r2SCAN+rVV10 predicts that a single Co adatom on single-layer WS2 with its in-plane lattice constant expanded by 1.5% in both directions has a nearest-neighbor S distance at the saddle point of the minimum-barrier hop of 2.04 angstrom, a Δz from the clean surface's topmost atom, at the saddle point of the hop with the lowest activation energy of 1.02 angstrom, a Bader charge at the saddle point for the most favorable hop of 0.53 e and an absolute Hirshfeld spin moment of the adatom at the saddle point of the easiest hop of 1.29 μB.